Compound	Symmetry	Theory	Result
PdSrPO6	P312	r²SCAN	ρ 4.767 g/cc; mean distance to the closest neighbouring atom 1.821 angstrom; lattice parameter along the a axis 4.906 angstrom; unit-cell edge length c 5.364 angstrom; average Sr-site bond length (6 nearest neighbors) 2.509 angstrom
RuHf11	Immm	r²SCAN	ρ 13.42 g/cc; mean distance to the closest neighbouring atom 2.854 angstrom; lattice parameter along the a axis 4.776 angstrom; cell parameter along the b axis 7.398 angstrom; unit-cell edge length c 14.46 angstrom; d_avg (Hf site to first-shell neighbours) 3.199 angstrom
GaPtCr	P3m1	r²SCAN	ρ 11.69 g/cc; mean distance to the closest neighbouring atom 2.594 angstrom; lattice parameter along the a axis 4.373 angstrom; unit-cell edge length c 5.436 angstrom; average Pt-site bond length (14 nearest neighbors) 2.886 angstrom
BeZrIrAl	P42/mmc	r²SCAN	ρ 8.738 g/cc; mean distance to the closest neighbouring atom 2.709 angstrom
Nb2Ge3	C2/m	r²SCAN	ρ 8.069 g/cc; mean distance to the closest neighbouring atom 2.656 angstrom; lattice parameter along the a axis 9.338 angstrom; cell parameter along the b axis 3.640 angstrom; unit-cell edge length c 6.506 angstrom; lattice parameter β (conventional cell) 131.3 deg
GaScY2N4	C2/m	GGA-PBEsol	ρ 5.846 g/cc; mean distance to the closest neighbouring atom 2.250 angstrom; lattice parameter along the a axis 10.68 angstrom; cell parameter along the b axis 3.255 angstrom; unit-cell edge length c 5.762 angstrom; lattice parameter β (conventional cell) 98.48 deg
Y2S2Te	Immm	r²SCAN	ρ 4.054 g/cc; mean distance to the closest neighbouring atom 2.793 angstrom; lattice parameter along the a axis 4.195 angstrom; cell parameter along the b axis 5.354 angstrom; unit-cell edge length c 13.48 angstrom; average Y-site bond length (6 nearest neighbors) 2.843 angstrom
Mn2GeAl	P4/mmm	GGA-PBEsol	ρ 7.170 g/cc; mean distance to the closest neighbouring atom 2.482 angstrom; lattice parameter along the a axis 2.911 angstrom; unit-cell edge length c 5.726 angstrom; average Ge-site bond length (14 nearest neighbors) 2.644 angstrom
Na5KAs2	Immm	GGA-PBEsol	ρ 2.074 g/cc; mean distance to the closest neighbouring atom 2.993 angstrom; lattice parameter along the a axis 4.917 angstrom; cell parameter along the b axis 8.972 angstrom; unit-cell edge length c 11.03 angstrom; average K-site bond length (8 nearest neighbors) 3.688 angstrom
SnCdMg2Se4	C2	r²SCAN	ρ 5.371 g/cc; mean distance to the closest neighbouring atom 2.779 angstrom; lattice parameter along the a axis 8.007 angstrom; cell parameter along the b axis 16.05 angstrom; unit-cell edge length c 6.986 angstrom; lattice parameter β (conventional cell) 124.9 deg
Ga2HfF8	C2/m	HSE06	ρ 4.929 g/cc; mean distance to the closest neighbouring atom 1.950 angstrom; lattice parameter along the a axis 8.618 angstrom; cell parameter along the b axis 7.126 angstrom; unit-cell edge length c 5.164 angstrom; lattice parameter β (conventional cell) 93.25 deg
Y4Co2InGa3	Cm	r²SCAN	ρ 6.292 g/cc; mean distance to the closest neighbouring atom 2.654 angstrom; lattice parameter β (conventional cell) 114.6 deg; minimum first-shell distance around Co 2.403 angstrom
C6H5IN2	P-1	r2SCAN+D3(BJ)	ρ 2.080 g/cc; mean distance to the closest neighbouring atom 1.202 angstrom; lattice parameter along the a axis 6.091 angstrom; cell parameter along the b axis 7.406 angstrom; unit-cell edge length c 9.187 angstrom; d_avg (I site to first-shell neighbours) 2.376 angstrom
PtFeBa2O6	Fm-3m	r²SCAN	ρ 7.914 g/cc; mean distance to the closest neighbouring atom 2.177 angstrom; lattice parameter along the a axis 8.050 angstrom; average Ba-site bond length (3 nearest neighbors) 2.846 angstrom
Ti3HfGe4	Pmmm	r²SCAN	ρ 7.599 g/cc; mean distance to the closest neighbouring atom 2.630 angstrom; lattice parameter along the a axis 3.749 angstrom; cell parameter along the b axis 4.781 angstrom; unit-cell edge length c 7.469 angstrom; average Ge-site bond length (12 nearest neighbors) 2.906 angstrom
Ti2SSe3	Pmm2	rVV10	ρ 4.575 g/cc; mean distance to the closest neighbouring atom 2.556 angstrom; lattice parameter along the a axis 3.493 angstrom; cell parameter along the b axis 12.53 angstrom; unit-cell edge length c 6.048 angstrom; average Ti-site bond length (6 nearest neighbors) 2.569 angstrom